Simulation summary

| crystal | case | theory | remark | thermodynamic threshold (T = 0 K) [eV] |
|---|---|---|---|---|
| the gas-phase ion-pair formation e⁻ + AlMe2(hmds) → AlMe2⁺ + hmds⁻ + e⁻ | hmds: bis(trimethylsilyl)amido | r²SCAN-D4//ωB97X-D3(BJ) | not checked against measurements | 8.40 |
| the gas-phase dissociative ionization e⁻ + GeH3(OtBu) → GeH2(OtBu) + H⁺ + 2 e⁻ | - | CCSD(T)//ωB97X-D3(BJ) | not checked against measurements | 17.14 |
| the gas-phase dissociative ionization e⁻ + Nb(O)HEt2 → NbHEt2 + O⁺ + 2 e⁻ | - | ωB97M-V//ωB97X-D3(BJ) | not checked against measurements | 21.43 |
| the gas-phase ion-pair formation e⁻ + Se(NEt2)(OH) → Se(OH)⁻ + NEt2⁺ (rearranged) + e⁻ | - | CCSD(T)//ωB97X-D3(BJ) | not checked against measurements | 5.65 |
| gas-phase ion-pair formation e⁻ + MoO(NMe2)2 → MoO(NMe2)⁻ + NMe2⁺ (rearranged) + e⁻ | - | r²SCAN-D4//ωB97X-D3(BJ) | not checked against measurements | 8.45 |
| the gas-phase dissociative electron attachment e⁻ + Mn(CF3)(CO)5 → Mn(CO)5 + CF3⁻ | - | ωB97M-V//ωB97X-D3(BJ) | not checked against measurements | 0.85 |
| gas-phase dissociative electron attachment e⁻ + V(tBu)Cl3 → V(tBu)Cl2⁻ (rearranged) + Cl | - | B2GP-PLYP-D3(BJ)//ωB97X-D3(BJ) | not checked against measurements; spin-contaminated | 1.28 |